DFT results

formula  symmetry  system  method  remark  E_form [eV per atom]  experimental value
Cu2AsF  P-4m2  -  PET-MAD-S 1.6 (machine-learned potential)  -  -0.47  -
Zn2SeTe  Pm  Pm order with 56% unlike pairs  DFT (PBEsol)  -  -0.52  -
ordered Ba0.5Sr0.5RuO3  Fm-3m  -  BLYP  doubtful: it includes the strain energy of another functional's geometry  -1.89  -
ordered ScIn0.5Al0.5O3  P-6m2  -  DFT (PBEsol)  -  -2.91  -
Ta3NiAl2C  Fd-3m  -  DFT (PBE)  -  -0.59  -
GeGa2Sb2Se7  P3m1  -  SevenNet-0 (machine-learned potential)  doubtful: it includes the strain energy of another functional's geometry  -0.31  -
HfZrVN3  P-3m1  P-3m1 order with 0% unlike pairs  MS2  doubtful: it includes the strain energy of another functional's geometry  -1.56  -
TaNbN  P4/nmm  -  DFT (PBE)  -  -0.69  -
In6P5As  P3m1  -  PET-MAD-S 1.6 (machine-learned potential)  -  -0.37  -
AlTaO4  P-4m2  -  revPBE  doubtful: it includes the strain energy of another functional's geometry  -2.48  -
spinel NiCo2O4  Fd-3m  -  DFT (PBEsol)  -  -1.03  -
TaVIr2  P4/mmm  -  PET-OMat-S (machine-learned potential)  -  -0.55  -
EuPt2NiGe2  P6_3/mmc  -  PBE+U  -  -0.63  -
SnZnSe2  R-3m  -  DFT (PBEsol)  -  -0.40  -
Ti4Si3C  Fmmm  -  r2SCAN meta-GGA  -  -0.15  -
ordered Ga0.5Al0.5Sb  Cm  -  DFT (PBE)  doubtful: it includes the strain energy of another functional's geometry  -0.13  -
SnP  P-6m2  -  PBE+D3(BJ)  -  0.12  -
InBN2  P3m1  -  PET-OMat-S (machine-learned potential)  -  0.14  -
AlB2-type TiB2  P6/mmm  -  optB88-vdW  doubtful: it includes the strain energy of another functional's geometry  -1.09  formation enthalpy = -324.1 kJ/mol (hexagonal)
AgPdAl2  Fm-3m  -  PET-OMAD-S (machine-learned potential)  -  -0.46  -
Ga2InB3N6  P3m1  -  PET-OMat-S (machine-learned potential)  -  -0.23  -
rutile VO2  P42/mnm  spins ferromagnetic  DFT-LDA  doubtful: it includes the strain energy of another functional's geometry  -2.68  VO2 (tetragonal, P42/mnm): formation enthalpy = -713 kJ/mol
InGaC3N6  R3c  -  DFT (PBEsol)  -  0.00  -
PbGeO2S2  Cmmm  -  PBE+D3  doubtful: it includes the strain energy of another functional's geometry  -0.53  -